compound	system	functional	remark	result
rock-salt-structured MgO with Mg-site Be substitution (1 in 16 f.u.)	(001) film at -2% biaxial strain, space group Cm, pseudocubic axes a ≤ b, single domain at 0 K and fixed strain	DFT (PBEsol)	not checked against measurements; r2SCAN+rVV10 misses the rise in permittivity seen in real (Be,Mg)O films	out-of-plane differential permittivity averaged over fields from −1 to +1 MV/cm 12.8; out-of-plane induced polarization at 1 MV/cm (stiffer sense) 1.05 μC cm⁻²; energy stored per unit volume at a through-thickness field of 1 MV/cm of the stiffer polarity 0.52 J/cm³
Ruddlesden-Popper Ba3Zr2O7	(001) film at 0% biaxial strain, space group Cmcm, the ideal Ruddlesden-Popper cell's axes a ≤ b, single domain at 0 K and fixed strain	DFT-LDA	not checked against measurements; functionals give different space groups	out-of-plane differential permittivity averaged over fields from −1 to +1 MV/cm 24.3; through-thickness polarization induced by a 1 MV/cm field 2.06 μC cm⁻²; volumetric energy storage density (ESD) at 1 MV/cm applied across the film thickness 1.03 J/cm³
rutile-structured TiO2 with 2 lanthanum substituted for titanium and 1 missing oxygen atom per 8 formula units	lowest arrangement found, (001) film at 0% biaxial strain, space group P1, the ideal rutile cell's axes a ≤ b, single domain at 0 K and fixed strain	DFT (PBEsol)	the same calculation in r2SCAN+rVV10 missed its lab check; the rutile cell is partly reconstructed; undoped rutile TiO2 comes out much too soft	out-of-plane differential permittivity averaged over fields from −1 to +1 MV/cm 33.3; out-of-plane induced polarization at 1 MV/cm (stiffer sense) 2.78 μC cm⁻²; energy stored per unit volume at a through-thickness field of 1 MV/cm of the stiffer polarity 1.37 J/cm³
rutile TiO2 with 1 Ti replaced by Si in a supercell of 8 formula units	(110) film at 0% biaxial strain, space group C2/m, the ideal rutile cell's axes a ≤ b, single domain at 0 K and fixed strain	DFT-LDA	the same calculation in r2SCAN+rVV10 missed its lab check; for one orientation of the dopants; undoped rutile TiO2 comes out much too soft	out-of-plane differential permittivity averaged over fields from −1 to +1 MV/cm 81.3; through-thickness polarization induced by a 1 MV/cm field 7.11 μC cm⁻²; volumetric energy storage density (ESD) at 1 MV/cm applied across the film thickness 3.63 J/cm³
rock-salt-structured MgO with Mg-site Ca substitution (1 in 16 f.u.)	stress-free, space group Im-3m, pseudocubic axes a ≤ b ≤ c, single domain at 0 K and fixed strain	r2SCAN+rVV10 with PBEsol's Born charges and ε∞	not checked against measurements; r2SCAN+rVV10 misses the rise in permittivity seen in real (Be,Mg)O films	ε_r along c between E = −1 and +1 MV/cm 10.4; P_ind along c (E = 1 MV/cm) 0.83 μC cm⁻²; ESD at 1 MV/cm along c 0.42 J/cm³
Ruddlesden-Popper Sr2TiO4 supercell (4 f.u.) in which Pb replaces 2 of the Sr atoms	lowest arrangement found, stress-free, space group P-1, the ideal Ruddlesden-Popper cell's axes a ≤ b, single domain at 0 K and fixed strain	DFT-LDA	the same calculation in r2SCAN+rVV10 missed its lab check	dielectric constant along a between fields of ±1 MV/cm 73.9; P_a(1 MV/cm) − P_a(0) 6.46 μC cm⁻²; ESD at 1 MV/cm along a 3.17 J/cm³
rutile TiO2 with 1 Zr for Ti in 8 formula units	(110) film at -2% biaxial strain, space group Imm2, the ideal rutile cell's axes a ≤ b, single domain at 0 K and fixed strain	r2SCAN+rVV10 with PBEsol's Born charges and ε∞	this method missed its lab check; for one orientation of the dopants; the field probably drives it into or near another form; undoped rutile TiO2 comes out much too soft	out-of-plane differential permittivity averaged over fields from −1 to +1 MV/cm 236; out-of-plane induced polarization at 1 MV/cm (stiffer sense) 18.53 μC cm⁻²; energy stored per unit volume at a through-thickness field of 1 MV/cm of the stiffer polarity 10.15 J/cm³
perovskite SrTiO3 with 1 Zr for Ti in 4 formula units	(001) film clamped to the lattice of LaNiO3, space group P4, pseudocubic axes a ≤ b, single domain at 0 K and fixed strain	r2SCAN+rVV10 with PBEsol's Born charges and ε∞	this method missed its lab check; for one orientation of the dopants; the cell is polar, so this may be a frozen ferroelectric's response; omits the quantum motion that keeps real SrTiO3 non-polar	out-of-plane differential permittivity averaged over fields from −1 to +1 MV/cm 41.6; out-of-plane induced polarization at 1 MV/cm (stiffer sense) 3.40 μC cm⁻²; energy stored per unit volume at a through-thickness field of 1 MV/cm of the stiffer polarity 1.65 J/cm³
rutile modification of TiO2	(111) film at 0% biaxial strain, space group P42/mnm, the ideal rutile cell's axes a ≤ b, single domain at 0 K and fixed strain	DFT-LDA	the same calculation in r2SCAN+rVV10 missed its lab check; undoped rutile TiO2 comes out much too soft	out-of-plane differential permittivity averaged over fields from −1 to +1 MV/cm 220; through-thickness polarization induced by a 1 MV/cm field 19.42 μC cm⁻²; volumetric energy storage density (ESD) at 1 MV/cm applied across the film thickness 8.72 J/cm³
rutile-structured TiO2 with 2 dysprosium substituted for titanium and 1 missing oxygen atom per 16 formula units	lowest arrangement found, stress-free, space group P1, the ideal rutile cell's axes a ≤ b, single domain at 0 K and fixed strain	r2SCAN+rVV10 with PBEsol's Born charges and ε∞	this method missed its lab check; the rutile cell is partly reconstructed; the rutile cell can't hold a distortion that may lower it; the field probably drives it into or near another form; the cell is polar, so this may be a frozen ferroelectric's response; undoped rutile TiO2 comes out much too soft	ε_r along c between E = −1 and +1 MV/cm 194; induced polarization at 1 MV/cm in the stiffer direction along the c axis 9.30 μC cm⁻²; dielectric energy density at 1 MV/cm along the stiffer of the ±c directions 4.45 J/cm³; induced polarization P_ind at E = 1 MV/cm (along c, softer polarity) 24.97 μC cm⁻²; capacitive energy density at a c-axis field of 1 MV/cm (dielectrically softer polarity) 12.79 J/cm³
perovskite-phase CaTiO3 with Y occupying 1 of the Ca sites and Al occupying 1 of the Ti sites in 8 formula units	one quasi-random cell, stress-free, space group P1, pseudocubic axes a ≤ b ≤ c, single domain at 0 K and fixed strain	DFT (PBEsol)	the same calculation in r2SCAN+rVV10 missed its lab check; the cell is polar, so this may be a frozen ferroelectric's response; r2SCAN+rVV10 overestimates undoped CaTiO3's permittivity	dielectric constant along a between fields of ±1 MV/cm 112; polarization change ΔP along a under 1 MV/cm applied in the dielectrically stiffer sense 9.41 μC cm⁻²; stored energy density at 1 MV/cm along a (stiffer field polarity) 4.03 J/cm³; induced polarization P_ind (1 MV/cm, E ∥ a, softer sense) 10.31 μC cm⁻²; energy storage density at 1 MV/cm along the a axis, in the softer sense 4.32 J/cm³
perovskite cell of 8 SrTiO3 units with 4 of its strontium atoms replaced by barium	one quasi-random cell, (001) film at -3% biaxial strain, space group P42mc, pseudocubic axes a ≤ b, single domain at 0 K and fixed strain	r2SCAN+rVV10 with PBEsol's Born charges and ε∞	this method missed its lab check; for one orientation of the dopants; the cell is polar, so this may be a frozen ferroelectric's response; omits the quantum motion that keeps real SrTiO3 non-polar	out-of-plane differential permittivity averaged over fields from −1 to +1 MV/cm 22.5; out-of-plane induced polarization at 1 MV/cm (stiffer sense) 1.86 μC cm⁻²; energy stored per unit volume at a through-thickness field of 1 MV/cm of the stiffer polarity 0.93 J/cm³
RP-phase Ca2HfO4	(001) film at 0% biaxial strain, space group Pbca, the ideal Ruddlesden-Popper cell's axes a ≤ b, single domain at 0 K and fixed strain	DFT-LDA	not checked against measurements	out-of-plane differential permittivity averaged over fields from −1 to +1 MV/cm 14.1; through-thickness polarization induced by a 1 MV/cm field 1.16 μC cm⁻²; volumetric energy storage density (ESD) at 1 MV/cm applied across the film thickness 0.58 J/cm³
rutile modification of TiO2	(001) film clamped to the lattice of SnO2, space group I-4, the ideal rutile cell's axes a ≤ b, single domain at 0 K and fixed strain	r2SCAN+rVV10 with PBEsol's Born charges and ε∞	this method missed its lab check; undoped rutile TiO2 comes out much too soft	out-of-plane differential permittivity averaged over fields from −1 to +1 MV/cm 171; through-thickness polarization induced by a 1 MV/cm field 15.02 μC cm⁻²; volumetric energy storage density (ESD) at 1 MV/cm applied across the film thickness 7.63 J/cm³
perovskite cell of 8 SrHfO3 units with 6 of its strontium atoms replaced by barium	one quasi-random cell, stress-free, space group P2/m, pseudocubic axes a ≤ b ≤ c, single domain at 0 K and fixed strain	r2SCAN+rVV10 with PBEsol's Born charges and ε∞	not checked against measurements; its symmetry isn't settled	ε_r along b between E = −1 and +1 MV/cm 38.7; field-induced polarization along b at 1 MV/cm 3.34 μC cm⁻²; ESD at 1 MV/cm along b 1.66 J/cm³
a (001) superlattice of rutile TiO2 and SnO2	3 and 3 cation planes in turn, stress-free, space group Amm2, the ideal rutile cell's axes a ≤ b, single domain at 0 K and fixed strain	DFT-LDA	the same calculation in r2SCAN+rVV10 missed its lab check; the cell is polar, so this may be a frozen ferroelectric's response; undoped rutile TiO2 comes out much too soft	dielectric constant κ normal to the layers, averaged over the field range ±1 MV/cm 24.5; field-induced out-of-plane polarization at 1 MV/cm 2.08 μC cm⁻²; energy stored per unit volume at 1 MV/cm along the layer normal 1.04 J/cm³
In/F co-substituted rutile TiO2 (2 Ti-site In and 2 O-site F per 8 f.u.)	lowest arrangement found, stress-free, space group Amm2, the ideal rutile cell's axes a ≤ b, single domain at 0 K and fixed strain	DFT-LDA	the same calculation in r2SCAN+rVV10 missed its lab check; undoped rutile TiO2 comes out much too soft	ε_r along b between E = −1 and +1 MV/cm 53.5; induced polarization ΔP_b at 1 MV/cm (E ∥ b, polarity with the weaker response) 4.56 μC cm⁻²; stored energy density U under an electric field of 1 MV/cm in the less polarizable sense along b 2.25 J/cm³; induced polarization along b at 1 MV/cm for the field polarity with the larger response 4.73 μC cm⁻²; dielectric energy density at 1 MV/cm applied in the more easily polarised sense of the b axis 2.36 J/cm³
rutile modification of TiO2	(110) film strained 25% of the way to the lattice of MoO2, space group Imma, the ideal rutile cell's axes a ≤ b, single domain at 0 K and fixed strain	DFT (PBEsol)	the same calculation in r2SCAN+rVV10 missed its lab check; undoped rutile TiO2 comes out much too soft	out-of-plane differential permittivity averaged over fields from −1 to +1 MV/cm 155; through-thickness polarization induced by a 1 MV/cm field 13.62 μC cm⁻²; volumetric energy storage density (ESD) at 1 MV/cm applied across the film thickness 6.18 J/cm³
La/F co-substituted anatase TiO2 with 1 La on the Ti sublattice and 1 F on the O sublattice per 16 f.u.	lowest arrangement found, stress-free, space group Pm, the ideal anatase cell's axes a ≤ b, single domain at 0 K and fixed strain	DFT (PBEsol)	the same calculation in r2SCAN+rVV10 missed its lab check; the cell is polar, so this may be a frozen ferroelectric's response	dielectric constant along a between fields of ±1 MV/cm 55.4; P_a(1 MV/cm) − P_a(0) 4.81 μC cm⁻²; ESD at 1 MV/cm along a 2.38 J/cm³
rutile-structured TiO2 with 2 gadolinium substituted for titanium and 1 missing oxygen atom per 16 formula units	lowest arrangement found, stress-free, space group P1, the ideal rutile cell's axes a ≤ b, single domain at 0 K and fixed strain	DFT (PBEsol)	the same calculation in r2SCAN+rVV10 missed its lab check; the rutile cell is partly reconstructed; the rutile cell can't hold a distortion that may lower it; the field probably drives it into or near another form; the cell is polar, so this may be a frozen ferroelectric's response; undoped rutile TiO2 comes out much too soft	ε_r along c between E = −1 and +1 MV/cm 208; induced polarization at 1 MV/cm in the stiffer direction along the c axis 9.14 μC cm⁻²; dielectric energy density at 1 MV/cm along the stiffer of the ±c directions 4.40 J/cm³; induced polarization P_ind at E = 1 MV/cm (along c, softer polarity) 27.51 μC cm⁻²; capacitive energy density at a c-axis field of 1 MV/cm (dielectrically softer polarity) 14.99 J/cm³
perovskite-type SrTiO3	(110) film clamped to the lattice of LaNiO3, space group Imm2, pseudocubic axes a ≤ b, single domain at 0 K and fixed strain	r2SCAN+rVV10 with PBEsol's Born charges and ε∞	this method missed its lab check; functionals disagree on whether it's polar; seems to include a switch that may be irreversible; the cell is polar, so this may be a frozen ferroelectric's response; omits the quantum motion that keeps real SrTiO3 non-polar	out-of-plane differential permittivity averaged over fields from −1 to +1 MV/cm 249; out-of-plane induced polarization at 1 MV/cm (stiffer sense) 16.90 μC cm⁻²; energy stored per unit volume at a through-thickness field of 1 MV/cm of the stiffer polarity 5.62 J/cm³
N-substituted anatase TiO2 with 2 of the O atoms replaced and 1 removed in every 8 formula units	lowest arrangement found, stress-free, space group C2/m, the ideal anatase cell's axes a ≤ b, single domain at 0 K and fixed strain	DFT-LDA	the same calculation in r2SCAN+rVV10 missed its lab check	ε_r along b between E = −1 and +1 MV/cm 53.5; field-induced polarization along b at 1 MV/cm 4.65 μC cm⁻²; ESD at 1 MV/cm along b 2.29 J/cm³
rock-salt-structured MgO with Mg-site Be substitution (2 in 16 f.u.)	one quasi-random cell, (001) film at -2% biaxial strain, space group P1, pseudocubic axes a ≤ b, single domain at 0 K and fixed strain	r2SCAN+rVV10 with PBEsol's Born charges and ε∞	not checked against measurements; r2SCAN+rVV10 misses the rise in permittivity seen in real (Be,Mg)O films	out-of-plane differential permittivity averaged over fields from −1 to +1 MV/cm 11.2; out-of-plane induced polarization at 1 MV/cm (stiffer sense) 0.90 μC cm⁻²; energy stored per unit volume at a through-thickness field of 1 MV/cm of the stiffer polarity 0.45 J/cm³
anatase TiO2 with 1 Pb for Ti and 2 F for O in 8 formula units	lowest arrangement found, stress-free, space group P-42m, the ideal anatase cell's axes a ≤ b, single domain at 0 K and fixed strain	DFT (PBEsol)	the same calculation in r2SCAN+rVV10 missed its lab check	ε_r along b between E = −1 and +1 MV/cm 50.8; field-induced polarization along b at 1 MV/cm 4.41 μC cm⁻²; ESD at 1 MV/cm along b 2.17 J/cm³